Computed values

Task: estimate the SevenNet-l3i5 (machine-learned potential) result for HfMoN (space group P3m1, no. 156).
Answer: formation energy per atom -0.69 eV atom⁻¹

Q: What does PBEsol give for Ge₃Sb₂Se₃Te₃ (space group C2/m, no. 12)?
A: The formation energy per atom is -0.12 eV atom⁻¹.

Q: What does MACE-MPA-0 (machine-learned potential) give for CdSiO₂ (space group P-6m2, no. 187) (remark: doubtful: it includes the strain energy of another functional's geometry)?
A: The formation energy per atom is -1.47 eV atom⁻¹.

Task: estimate the LDA result for Sr₂RuPbO₆ (space group P4/mmm, no. 123) (remark: doubtful: the run may have ended in a false, metastable or unconverged electronic or spin state).
Answer: formation energy per atom -2.03 eV atom⁻¹

Q: What does r²SCAN give for Sn₂GeAs₄ (space group P2₁/m, no. 11)?
A: The formation energy per atom is 0.17 eV atom⁻¹.

Task: estimate the PBE result for CdSnSeTe (space group P3m1, no. 156).
Answer: formation energy per atom -0.36 eV atom⁻¹

Q: What does PBEsol give for GdLaPd₄ (space group F-43m, no. 216)?
A: The formation energy per atom is -0.80 eV atom⁻¹.

Task: estimate the MACE-MPA-0 (machine-learned potential) result for HfVAlC (space group P3m1, no. 156) (P3m1 order with 50% unlike pairs).
Answer: formation energy per atom -0.54 eV atom⁻¹

Task: estimate the vdW-DF result for Pd₂InAl₃ (space group Fmm2, no. 42).
Answer: formation energy per atom -0.43 eV atom⁻¹

Q: What does PBE give for MoP (space group Fm-3m)?
A: The formation energy per atom is -0.01 eV atom⁻¹.

Q: What does PET-OMat-S (machine-learned potential) give for Hf₂Ti₃N₅ (space group R-3m, no. 166)?
A: The formation energy per atom is -1.78 eV atom⁻¹.

Q: What does MACE-MPA-0 (machine-learned potential) give for Cd2Sn2S3Se (space group Pm)?
A: The formation energy per atom is -0.45 eV atom⁻¹.

Q: What does MACE-MPA-0 (machine-learned potential) give for ZnSiN2 (space group P-6m2)?
A: The formation energy per atom is -0.06 eV atom⁻¹.

Q: What does PBEsol give for B82 Ni₂In?
A: The formation energy per atom is -0.05 eV atom⁻¹.

Task: estimate the PET-OMAD-S (machine-learned potential) result for Na2Ca3Te4 (space group P-43m).
Answer: formation energy per atom -1.18 eV atom⁻¹

Q: What does PBE give for LaSc₂In₂N₅ (space group R3m, no. 160)?
A: The formation energy per atom is -0.81 eV atom⁻¹.

Q: What does SevenNet-l3i5 (machine-learned potential) give for Fe₂Co₃Ni₃ (space group P-4m2, no. 115)?
A: The formation energy per atom is -0.05 eV atom⁻¹.

Q: What does LAK give for BaSrHfSnO₆ (space group P4₂/m, no. 84) (remark: doubtful: it includes the strain energy of another functional's geometry)?
A: The formation energy per atom is -3.17 eV atom⁻¹.

Q: What does SevenNet-0 (machine-learned potential) give for a 2D sheet of GeSb₂S₄ (remark: doubtful: it includes the strain energy of another functional's geometry)?
A: The formation energy per atom is -0.21 eV atom⁻¹.

Q: What does PBE+U give for Mn2Bi3O7 (space group Cmc21)?
A: The formation energy per atom is -1.72 eV atom⁻¹.

Q: What does AM05 give for willemite-II trisilicon tetranitride (remark: doubtful: it includes the strain energy of another functional's geometry)?
A: The formation energy per atom is -1.06 eV atom⁻¹.
In experiments on Si3N4 (β, P63), the formation enthalpy is -827.8 kJ/mol.

Task: estimate the MACE-MPA-0 (machine-learned potential) result for Co₂RhPt (space group P3m1, no. 156).
Answer: formation energy per atom 0.04 eV atom⁻¹

Task: estimate the MACE-MPA-0 (machine-learned potential) result for TiPt₃Si₃Ge (space group Pm, no. 6).
Answer: formation energy per atom -0.61 eV atom⁻¹

Q: What does LDA give for YAl4GaN6 (space group P3m1)?
A: The formation energy per atom is -1.47 eV atom⁻¹.